Simulation summary

Formula	System	Theory	Remark	Atoms-in-molecules (AIM) Bader charge of Ti [e]	Total Bader charge of the ligands [e]	Outward displacement Δz of the titanium atom [angstrom]	Length of the shortest bond between Ti and a surface atom [angstrom]	Number of bonds anchoring the titanium atom to the surface that remain
clean rutile TiO₂(110) surface	top Ti atom (originally bonded to 5 O) carrying 1 CF3COO (the surface has 1 H on its O atoms), 1.15 nm² slab cell	r2SCAN+rVV10	sensitive to the slab's thickness	2.38	-0.68	0.15	1.91	5